Simulation summary

When a neutral O vacancy in Zr5TiO2 (P2221) is calculated with r2SCAN, the energy to create a vacancy of the most electronegative constituent is 6.13 eV and the change in total supercell magnetisation on introducing a vacancy is 0.00 Bohr magnetons.